Calculated properties

* Sn4Fe (space group I4/mmm): PET-OMat-S (machine-learned potential) Voigt–Reuss–Hill shear modulus 34.58 GPa, VRH-averaged elastic modulus E 85.58 GPa, ω_max(Γ) of the simulation cell 199.1 cm-1, polycrystalline Poisson's ratio ν (Hill average) 0.237, isotropic aggregate V_P 3.672 km/s, S-wave velocity of the polycrystalline material 2.155 km/s
* CsH2I (space group Pmmn): PBEsol+D3(BJ) min. optical phonon freq. at Γ (imag. as negative) -194.6 cm-1